First-principles data

Task: estimate the ωB97M-V//ωB97X-D3(BJ) result for gaseous IMe (name: 1,3-dimethylimidazol-2-ylidene).
Answer: IE_v 8.27 eV and adiabatic ionization potential 7.84 eV

Q: What does r²SCAN-D4//ωB97X-D3(BJ) give for gaseous SH (name: sulfanyl radical) (remark: not checked against measurements)?
A: The IE_v is 10.39 eV, the adiabatic ionization potential is 10.37 eV, the electron affinity at the fixed neutral geometry is 2.20 eV and the VDE (anion) is 2.20 eV.

Q: What does r²SCAN-D4//ωB97X-D3(BJ) give for gaseous Sb(OEt)3 (name: triethoxoantimony) (remark: not checked against measurements)?
A: The IE_v is 8.72 eV, the adiabatic ionisation energy to the rearranged cation is 8.19 eV, the EA (adiabatic) is 0.40 eV and the VDE (anion) is 2.05 eV.

Q: What does PBE0-D3(BJ)//ωB97X-D3(BJ) give for gaseous CdCl2 (name: cadmium dichloride)?
A: The IE_v is 10.98 eV.

Q: What does ωB97M-V//ωB97X-D3(BJ) give for gaseous Ir(Me-amd) (name: (N,N'-dimethylacetamidinato)iridium) (remark: not checked against measurements)?
A: The IE_v is 6.08 eV, the adiabatic ionization potential is 6.01 eV, the electron affinity at the fixed neutral geometry is 0.12 eV, the AEA (anion rearranges) is 0.84 eV and the vertical detachment energy of the rearranged negative ion is 1.34 eV.

Q: What does r²SCAN-D4//ωB97X-D3(BJ) give for gaseous CoH(CO)4 (name: tetracarbonylhydridocobalt) (remark: not checked against measurements; the double hybrid and the other functionals disagree)?
A: The IE_v is 9.06 eV, the adiabatic ionization potential is 8.55 eV and the AEA (anion rearranges) is 0.91 eV.

Q: What does ωB97M-V//ωB97X-D3(BJ) give for gaseous AlMe(iPr) (name: isopropyl(methyl)aluminium) (remark: not checked against measurements)?
A: The IE_v is 6.68 eV, the electron affinity at the fixed neutral geometry is 0.70 eV, the EA (adiabatic) is 1.02 eV and the VDE (anion) is 1.22 eV.

Q: What does PBE0-D3(BJ)//ωB97X-D3(BJ) give for gaseous CF3CHF (name: 1,2,2,2-tetrafluoroethyl radical) (remark: not checked against measurements)?
A: The IE_v is 10.44 eV, the electron affinity at the fixed neutral geometry is 0.52 eV and the VDE (anion) is 2.21 eV.

Q: What does CCSD(T)//ωB97X-D3(BJ) give for gaseous InMe(iPr) (name: isopropyl(methyl)indium) (remark: not checked against measurements)?
A: The IE_v is 6.58 eV, the adiabatic ionization potential is 5.72 eV, the electron affinity at the fixed neutral geometry is 0.97 eV, the EA (adiabatic) is 1.36 eV and the VDE (anion) is 1.55 eV.

Task: estimate the PBE0-D3(BJ)//ωB97X-D3(BJ) result for gaseous Zn(MeCp) (name: (methylcyclopentadienyl)zinc) (remark: not checked against measurements).
Answer: IE_v 7.75 eV, adiabatic ionization potential 7.41 eV, electron affinity at the fixed neutral geometry 1.12 eV, AEA (anion rearranges) 1.77 eV and vertical detachment energy of the rearranged negative ion 2.53 eV

Task: estimate the ωB97M-V//ωB97X-D3(BJ) result for gaseous ZnH (name: zinc monohydride) (remark: not checked against measurements).
Answer: IE_v 7.86 eV, adiabatic ionization potential 7.82 eV, electron affinity at the fixed neutral geometry 0.71 eV, EA (adiabatic) 0.82 eV and VDE (anion) 0.93 eV

Task: estimate the PBE0-D3(BJ)//ωB97X-D3(BJ) result for gaseous BMeI (name: iodo(methyl)boron) (remark: not checked against measurements).
Answer: IE_v 7.76 eV, electron affinity at the fixed neutral geometry 0.28 eV, EA (adiabatic) 0.84 eV and VDE (anion) 1.63 eV

Task: estimate the B2GP-PLYP-D3(BJ)//ωB97X-D3(BJ) result for gaseous RhCp(chd) (name: (1,3-cyclohexadiene)(cyclopentadienyl)rhodium) (remark: not checked against measurements).
Answer: IE_v 7.22 eV and adiabatic ionization potential 6.74 eV

Q: What does PBE0-D3(BJ)//ωB97X-D3(BJ) give for gaseous AlMe(OMe) (name: methoxo(methyl)aluminium) (remark: not checked against measurements)?
A: The IE_v is 7.35 eV, the adiabatic ionization potential is 6.48 eV, the electron affinity at the fixed neutral geometry is 0.68 eV, the EA (adiabatic) is 1.00 eV and the VDE (anion) is 1.23 eV.

Q: What does ωB97M-V//ωB97X-D3(BJ) give for gaseous RuCl2(CO)3 (name: tricarbonyldichlororuthenium) (remark: not checked against measurements)?
A: The IE_v is 9.77 eV, the adiabatic ionization potential is 9.28 eV, the electron affinity at the fixed neutral geometry is 2.28 eV, the EA (adiabatic) is 2.76 eV and the VDE (anion) is 3.19 eV.

Task: estimate the r²SCAN-D4//ωB97X-D3(BJ) result for gaseous MoF5Cl (name: chloropentafluoromolybdenum) (remark: not checked against measurements).
Answer: IE_v 12.63 eV, adiabatic ionization potential 11.54 eV, electron affinity at the fixed neutral geometry 3.36 eV, EA (adiabatic) 3.86 eV and VDE (anion) 4.03 eV